Computed values

HISS gives a (001)-oriented surface of ScSe2 (scandium selenide) in C2/m (slab thickness = 20.9 Å) an ionization energy of 5.8 eV.

HSE gives Ca4GeS5 in I4 a volume of 23 Å³/atom.